Calculations on ZrCp(NMe2)3 adsorbed on bare Ir(111) (coverage 0.98 per nm², intact) with vdW-DF2 (remark: at best metastable, as a reacted form is lower in r2SCAN+rVV10) yield a shortest interfacial N-Ir bond, adsorbate N to substrate Ir of 2.28 Å.